Computed values

Within vdW-DF3-opt1, a neutral Sn vacancy in ZrRu2Sn (P4/mmm) (32-atom cell, from the pure elements) (remark: doubtful) is found to have a formation energy of 3.71 eV.
Experiment gives FeSi2 (Cmce) a band gap of 0.87 eV (β, orthorhombic, 298 K, direct). orthorhombic FeSi2 (Cmce) was studied in r²SCANh, where its computed widest gap near the Fermi level equals 1.530 eV and its computed gap between filled and empty levels equals 1.530 eV.
a (010)-oriented monoclinic Ti2FeSi2 surface (C2/m) (d_slab = 7.5 Å) was studied in PET-OMat-S (machine-learned potential), where its surface energy equals 2.31 J/m².
Within SevenNet-0+D3(BJ) (machine-learned potential), a neutral O interstitial in Ga3AlNAs3 (Pmm2) (32-atom cell, from the pure elements) is found to have a formation energy of -2.34 eV.
Pt incorporated on the Mg sublattice (site 1 of 2) in β-MoMgO4 (C2/m) (1 of 8 replaced) was studied in MGGAC, where its net spin moment of the cell equals 2.008 μB and its largest spin moment on one atom equals 1.419 μB.
Fe incorporated on the Mn sublattice (next to 6 Al and 6 Mn) in γ2-Al8Mn5 (1 of 10 replaced) was studied in HSE06 (remark: doubtful), where its substitution energy equals -0.36 eV.
Ge incorporated on the Ga sublattice in tetragonal Ga2AuSe4 (P-42m) (1 of 8 replaced) was studied in r²SCAN, where its lattice constant a equals 5.353 Å, its lattice constant c equals 6.142 Å, its mean distance from the doped site to its 4 nearest neighbours equals 2.392 Å and its change in volume per atom equals 0.378 %.
Within HSE06, Hg incorporated on the Ag sublattice in cubic BiSnAg (F-43m) (1 of 8 replaced) (remark: doubtful: it includes the strain energy of another functional's geometry) is found to have a substitution energy of 0.26 eV.
F incorporated on the O sublattice (site 1 of 24) in monoclinic K4H4Se2Mo5O23 (C2) (1 of 46 replaced) was studied in DD-PBE0 (remark: doubtful), where its computed widest gap near the Fermi level equals 3.756 eV.
Within r²SCAN+SOC, a neutral Se antisite on the Te site (site 1 of 2) in rhombohedral Zn5Se3Te2 (R3m) (40-atom supercell, referenced to the pure elements) (remark: doubtful: it includes the strain energy of another functional's geometry) is found to have a formation energy of -0.65 eV.
Within PBEsol, a neutral Rh monovacancy in trigonal RhFe5 (P-3m1) (36-atom simulation cell) is found to have a density of states within about 0.4 eV of the Fermi level of 0.912 states/eV per atom, a spin polarisation near the Fermi level of 4.53 % and a largest spin moment on one atom of 2.656 μB.
monoclinic Ga2Cs2P2O (C2/m) was studied in r²SCANh, where its computed band gap equals 2.09 eV.